C13H22N2O (space group P-1, triclinic) by r2SCAN+rVV10 → electron mass (at 15° from [1−10]) 5.9 m_e, electron mass (at 3° from [101]) 34 m_e, electron mass (at 28° from [11−1]) 36 m_e